{"compound": "MgFe₃O₂(PO₄)₂", "space_group": "P2₁/c, No. 14", "method": "r²SCAN+U", "density ρ [g/cc]": 3.88, "signed distance to the hull of all other phases (positive above) [meV atom⁻¹]": 7}
{"compound": "Zn₃MoN₄", "space_group": "Pmn2₁, No. 31", "method": "r2SCAN", "computed band-gap energy [eV]": 2.46}
{"compound": "UO₂Br₂", "space_group": "C2/m, No. 12", "method": "r²SCAN+U", "density ρ [g/cc]": 3.53, "signed distance to the hull of all other phases (positive above) [meV atom⁻¹]": 54}
{"compound": "SrB₂P₂O₉", "space_group": "C2, No. 5", "method": "r2SCAN", "density ρ [g/cc]": 3.24, "signed distance to the hull of all other phases (positive above) [meV atom⁻¹]": 43, "cohesive energy Ec [eV/atom]": 6.00}
{"compound": "KMnO₂", "space_group": "C2/m, No. 12", "method": "r²SCAN+U+rVV10", "volume [Å3/atom]": 12.8}
{"compound": "Na(BH₄)₂", "space_group": "P3̄m1, No. 164", "method": "r2SCAN", "largest site-resolved magnetic moment [μB]": 0.16, "magnetisation μ0M [T]": 0.12, "absolute spin polarisation at the Fermi level [%]": 100, "energy of the lowest non-ferromagnetic order relative to the ferromagnetic state [meV per magnetic atom]": 6.9}
{"compound": "CsTaWO₆", "space_group": "Ima2, No. 46", "method": "r2SCAN", "net magnetic moment μ [μB/atom]": 0.00}
{"compound": "CoPS", "space_group": "Pca21", "method": "PBE", "volume [Å3/atom]": 13.2}
{"compound": "(H₃O)H₃SCl₂", "space_group": "Pm, No. 6", "method": "r²SCAN+D4", "net magnetic moment μ [μB/atom]": 0.00}
{"compound": "TlCaI₃", "space_group": "Cmcm, No. 63", "method": "HSEsol", "net magnetic moment μ [μB/atom]": 0.00}
{"compound": "La₂Cu₂O₅", "space_group": "Pbam, No. 55", "method": "r2SCAN", "density ρ [g/cc]": 7.22, "signed distance to the hull of all other phases (positive above) [meV atom⁻¹]": 13, "cohesive energy Ec [eV/atom]": 5.71}
{"compound": "AcSCl", "space_group": "F4̄3m, No. 216", "method": "r2SCAN", "E_form [eV/atom]": -2.68}
{"compound": "FeOsO₄", "space_group": "P2/c, No. 13", "method": "HSE06", "HSE06 band gap [eV]": 1.20}
{"compound": "AlMoO₃", "space_group": "R32, No. 155", "method": "r²SCAN+U", "E_form [eV/atom]": -2.54}
{"compound": "KAgF₂", "space_group": "I4₁/amd, No. 141", "system": "neutral K vacancy (VK)", "method": "r2SCAN", "E_f(VX) for the least electronegative element X [eV]": 4.44, "vacancy-induced Δμ_tot [μB]": 0.98}
{"compound": "W₃Ir", "space_group": "P6₃/mmc, No. 194", "method": "r2SCAN", "E_form [eV/atom]": 0.17}